Simulation summary

- interstitial Ga near the interface of amorphous Al2O3 on amorphous InGaZn4O7, 0.2 Å into the amorphous Al2O3 from interface 1, bonded to 4 O at charge +3, bonded to 3 O + 2 Zn at charge +1: HISS (remark: one site in one model; shallow levels aren't counted; includes a wider rearrangement of the stack; the defect moves or rebonds away from this site; its depth differs with its charge) stable charge with the Fermi level at the VBM of amorphous InGaZn4O7 3 e, stable charge with the Fermi level at the CBM of amorphous InGaZn4O7 1 e
- a regular O atom (as a self-trapping site) near the interface of amorphous HfO2 on amorphous InGaZn4O7, 3.6 Å into the amorphous HfO2 from interface 2, at a site bonded to 3 Hf: r2SCAN meta-GGA (remark: one site in one model; shallow levels aren't counted) stable charge with the Fermi level at the VBM of amorphous InGaZn4O7 1 e, stable charge with the Fermi level at the CBM of amorphous InGaZn4O7 0.00 e